* solid Cr(C8H12BN)(CO)3 (C8H12BN has SMILES C1=CB2CCCCN2C=C1), crystal of discrete molecules packed in P21/c, 4 f.u. in the primitive cell: rev-vdW-DF2 shortest non-bonded Cr...O distance between molecules 4.26 Å